Calculated properties

single cobalt adatom on aluminum (111) subjected to 3% in-plane biaxial compression by transition-state theory on r2SCAN+rVV10 (remark: not checked against measurements; the adatom is metastable, as it's lower once it enters or rearranges the surface; functionals disagree on its spin) → rate per path of hopping in the easiest direction (25 °C) 3.1e+10 s⁻¹, rate per path of hopping in the easiest direction (100 °C) 8.2e+10 s⁻¹
W monomer on Cu(111) with a quarter of the first-layer atoms replaced by Al by transition-state theory on RPBE with r2SCAN+rVV10's prefactor (remark: not checked against measurements; functionals disagree on its spin; the added element's arrangement is assumed; only a scale, as the barrier is under 3 kT) → rate per path of hopping in the easiest direction (250 °C) 9.8e+10 s⁻¹, rate per path of hopping in the easiest direction (400 °C) 1.7e+11 s⁻¹
single cobalt adatom on ruthenium (0001) subjected to 1.5% in-plane biaxial compression by transition-state theory on RPBE with r2SCAN+rVV10's prefactor (remark: not checked against measurements) → rate per path of hopping in the easiest direction (25 °C) 3.9e+08 s⁻¹, rate per path of hopping in the easiest direction (100 °C) 2.3e+09 s⁻¹, rate per path of hopping in the easiest direction (250 °C) 1.7e+10 s⁻¹, rate per path of hopping in the easiest direction (400 °C) 5.2e+10 s⁻¹